DFT results

BiRhTe in Pmn21 was studied in r²SCAN, where its number of electrons in occupied 6s states per Bi atom equals 1.8, its DOS-weighted average of E − E_F over occupied Bi 6s states equals -11.24 eV, its number of electrons in occupied 6p states per Bi atom equals 3.0, its DOS-weighted average of E − E_F over occupied Bi 6p states equals -3.22 eV, its number of electrons in occupied 4d states per Rh atom equals 8.4 and its DOS-weighted average of E − E_F over occupied Rh 4d states equals -2.81 eV.

Within r²SCAN, WNi5Zn4 in P4/mmm is found to have a hyperbolic spectral bandwidth Δ(ħω) of 0.00 eV and a mean interband ε″ (800–2500 nm) of 44.

InZnP in R-3m, no. 166 was studied in r²SCAN, where its PDOS(E_F) of zinc 3d orbitals per eV per atom of Zn equals 0.005, its PDOS(E_F) of indium 5s orbitals per eV per atom of In equals 0.13, its PDOS(E_F) of indium 5p orbitals per eV per atom of In equals 0.21 and its PDOS(E_F) of phosphorus 3p orbitals per eV per atom of P equals 0.11.

Within r2SCAN+rVV10, TiAuCsSe3 in C2/m, no. 12 is found to have a V_zz(Cs) of 4.82 ×10²¹ V/m², a quadrupole asymmetry parameter for cesium of 0.04, an abs(C_Q) for Cs of 0.400 MHz, a highest ν_NQR(Cs) of 0.086 MHz, a V_zz(Ti) of 2.49 ×10²¹ V/m² and a quadrupole asymmetry parameter for titanium of 0.12.

Within r²SCAN, CdRh2Ca2 in Immm, no. 71 is found to have a mean Bader charge on calcium atoms of 1.33 e, a mean Bader charge on rhodium atoms of -1.23 e and a mean Bader charge on cadmium atoms of -0.21 e.

PdEu2H4 in Pnma, no. 62 was studied in r2SCAN shifted to the HSE06 gap, where its n_∞ equals 2.77, its electronic part of the relative permittivity (ε_el) equals 7.65, its n(589 nm) equals 3.74, its double refraction at long wavelengths equals 0.038, its birefringence at 589 nm equals 0.244 and its E_onset (direct absorption, α = 1/μm) equals 1.92 eV.

TaFr2SCl5 in I4mm, no. 107 was studied in r2SCAN+rVV10, where its V/N equals 31.1 Å³/atom.

Within r2SCAN shifted to the HSE06 gap, CdGeO3 in C2/c is found to have a n_∞ of 1.86, an electronic part of the relative permittivity (ε_el) of 3.47, a n(589 nm) of 1.90, a double refraction at long wavelengths of 0.036, a birefringence at 589 nm of 0.035 and an Abbe number of 32.

Within r2SCAN+rVV10, C14H22N8O12 in P-1 is found to have an average atomic basin volume of carbon from Bader analysis of 9.3 Å^3, an average atomic basin volume of hydrogen from Bader analysis of 4.3 Å^3, an average atomic basin volume of oxygen from Bader analysis of 15.1 Å^3 and an average atomic basin volume of nitrogen from Bader analysis of 8.5 Å^3.

HoNdCl3 in C2/m, no. 12 was studied in r2SCAN+rVV10, where its conduction-band effective mass along b equals 0.98 m₀, its electron m* at 4° relative to the c axis equals 1.6 m₀ and its effective mass of conduction electrons along a direction inclined 4° to the reciprocal lattice vector a* equals 13 m₀.

Within r²SCAN, GaZn2Ca2 in Immm, no. 71 is found to have a product of resistivity and electron mean free path along the least favourable axis of 20.0 ×10⁻¹⁶ Ω m².

Within r²SCAN, Ir2NiBa in R3m, no. 160 is found to have a magnetic moment of 0.00 μ_B/atom.

Within r2SCAN+U, IrFeCa2O6 in C2/m, no. 12 is found to have a product of resistivity and electron mean free path along the least favourable axis of 33.4 ×10⁻¹⁶ Ω m² and a current spin polarisation P of -100 %.

C32H32Br2N4Pd in P-1, no. 2 was studied in r2SCAN+rVV10, where its number of electrons in occupied 2p states per N atom equals 3.6, its barycentre of the filled part of the N 2p band referenced to the valence band edge E_v equals -5.17 eV, its number of electrons in occupied 1s states per H atom equals 0.6, its barycentre of the filled part of the H 1s band referenced to the valence band edge E_v equals -5.60 eV, its number of electrons in occupied 4d states per Pd atom equals 8.8 and its barycentre of the filled part of the Pd 4d band referenced to the valence band edge E_v equals -1.76 eV.

Within r²SCAN, Sn5GaMn6Sc in P-6m2, no. 187 is found to have a V/N of 18.2 Å³/atom.

CaMg4Ag5 in P4/mmm was studied in r²SCAN, where its 11 component of the elastic stiffness tensor in Voigt notation equals 72.2 GPa, its 12 component of the elastic stiffness tensor in Voigt notation equals 57.6 GPa, its 13 component of the elastic stiffness tensor in Voigt notation equals 53.2 GPa, its 33 component of the elastic stiffness tensor in Voigt notation equals 89.9 GPa, its 44 component of the elastic stiffness tensor in Voigt notation equals 39.8 GPa and its 66 component of the elastic stiffness tensor in Voigt notation equals 48.8 GPa.